formula & system & functional & remark & lower limit of log10(uptake rate on TiN(100) / uptake rate on SiO$_{2}$) at 150 °C & upper bound of the log10 uptake-rate ratio of TiN(100) to SiO$_{2}$ at 150 °C \\
\hline
clean TiN(100) versus amorphous SiO$_{2}$ with a surface OH density of 4.1 per nm² & initial uptake of tetrakis(dimethylamido)molybdenum after the inhibitor acetic acid (100 Pa; a full layer wherever it stays), 10 Pa precursor partial pressure & transition-state theory on rev-vdW-DF2//r2SCAN+rVV10 (no better than guessing on published processes) & this method missed its lab check on sticking probabilities; first steps on ideal surfaces, not a film's selectivity; one patch of a glass that a learned potential made; the limits are for a further step that takes 1 s or no time; the slab has a lower form; this approach missed its lab check on selectivity; uptake on SiO2 is rough; uptake on TiN(100) may be too low & -35.2 & -31.5 \\